Simulation summary

We ran PBE on ZrGeO4 (Cmmm) and found that its me* is 0.37 m_e.
When Mg3O8Zn5 (Pm) (uniaxially strained by +1% along [001]) is calculated with LDA, the mean atomic volume is 11.5 A^3/atom.
When MgZnCd2O4 (Cmc21) (-1.2% biaxial strain in the (010) plane) is calculated with r2SCAN, the d_max from O to its first coordination shell is 2.236 Å and the out-of-plane strain normal to (010) is 1.480 %.
We ran PBE on O3Y2 (R-3c) (biaxial ε∥ = -0.75%, (0001) plane) and found that its strain energy Es is 1.611 meV per atom and its avg. in-plane stress (+ = tension) is -2.196 GPa.